Within GGA-PBEsol, ScTiO in P4/nmm is found to have a (ρλ)_ab of 10.90 10⁻¹⁶ Ω m², a ρλ along the c-axis of 16.15 10⁻¹⁶ Ω m², a Poisson's ratio (Hill) of 0.272, an aggregate compressional wave velocity VP of 7.636 km/s, an aggregate shear-wave velocity VS of 4.272 km/s and a ΘD (elastic) of 602.9 K.

GaNbO4 in P2/c was studied in GGA-PBEsol (remark: without LO-TO splitting), where its top zone-centre optical mode equals 806 cm⁻¹.

InAlSe3 in R32 was studied in PET-OMAD-S (machine-learned potential) (remark: without LO-TO splitting), where its top zone-centre optical mode equals 295 cm⁻¹.

Within DFT-LDA, B3P2Sb in P3m1 is found to have a formation energy per atom of 0.0 eV atom⁻¹.

Ti6Al3C2N in Cm (-2.4% (010) biaxial strain) was studied in r²SCAN, where its DOS within ~0.4 eV of EF equals 0.411 states/eV per atom, its E_strain equals 17.52 meV atom⁻¹ and its mean in-plane stress σ∥ (positive = tensile) equals -9.031 GPa.

Within WC, Ga4AlN4Sb in Imm2 (remark: doubtful: it includes the strain energy of another functional's geometry) is found to have a formation energy per atom of -0.3 eV atom⁻¹.

Within OFR2, In2BiSe in R-3m is found to have a volume per atom of 27 Å³/atom.

Ga3PAs2 in P3m1 (uniaxial ε_[0001] = +1.5%, ε⊥ = 0) was studied in GGA-PBEsol, where its E_strain equals 1.971 meV atom⁻¹ and its σ (uniaxial, tension positive) equals 2.240 GPa.

K3AgAu2Cl6 in C2/m was studied in HSE (remark: doubtful: it includes the strain energy of another functional's geometry), where its mixing energy relative to KAuCl2 and KAgCl2 in the C2/m structure equals -1.589 meV atom⁻¹.

Within r²SCAN, CrRh2 in Immm (same cell size and shape as MoRh2) (remark: doubtful) is found to have a net magnetic moment μ of 0.7 Bohr magnetons per atom.

BiSCl in P3m1 was studied in SevenNet-0+D3(BJ) (machine-learned potential), where its lowest optical phonon frequency at Γ (imaginary shown as negative) equals 87.58 cm⁻¹.

Within r²SCAN, trigonal LiNbO3 (uniaxially strained by -1.2% along [0001]) is found to have an E_strain of 0.983 meV atom⁻¹ and a σ (uniaxial, tension positive) of -2.478 GPa.

ScNi5 in F-43m was studied in GGA-PBEsol, where its Poisson's ratio (Hill) equals 0.296, its aggregate compressional wave velocity VP equals 6.213 km/s, its aggregate shear-wave velocity VS equals 3.342 km/s and its ΘD (elastic) equals 486.4 K.

NbRu7 in Fmm2 was studied in GGA-PBEsol (remark: without LO-TO splitting), where its top zone-centre optical mode equals 259 cm⁻¹.

Within r2SCAN+rVV10, Ti5S2Se6Te2 in P3m1 (+1% (0001) biaxial strain) is found to have a lowest optical phonon frequency at Γ (imaginary shown as negative) of 15.77 cm⁻¹.

Within PET-OMat-S (machine-learned potential), Al5InAs6 in P-31m (uniaxially strained by -2% along [1-100]) (remark: without LO-TO splitting) is found to have a top zone-centre optical mode of 281 cm⁻¹.